First-principles data

HSE06 gives a complex of a native oxygen interstitial and an aluminum-for-zinc substitution in InGaZnO4 (P2/m, #10) (Ga and Zn ordered in rows, charge 0, spin 1/2, about C1 symmetry, nucleus: O with 1 Al at 1.82 Å, 1 Ga at 1.82 Å, 1 O at 2.05 Å and 1 Zn at 2.24 Å, part of the defect, 2.05 Å from the atom with the most spin) (remark: this charge is never the stable one; the sign means little, as η is near 1) a ¹⁷O nuclear quadrupole coupling e²Qq/h of -5.46 MHz and an EFG asymmetry (Vxx − Vyy)/Vzz of 0.98.
r2SCAN+rVV10 predicts that the reaction O-Si(OEt)3* + H2O → O-Si(OH)(OEt)2* + EtOH (co-reactant's ligand exchange; following O-H* + Si(OEt)4 → O-Si(OEt)3* + EtOH; the grafted Si is bonded to one O of the surface) on hydroxylated (101) surface of α-cristobalite SiO2, 4.9 OH nm⁻², all single silanols (1.63 nm² cell) (remark: this method missed its lab check on barriers; a higher saddle may lie on the way; the saddle covers only part of the step) has an Ea from the adsorbed state of 1.24 eV, a TS energy vs. separated reactants of 0.49 eV and a reverse barrier from the adsorbed products of 0.62 eV.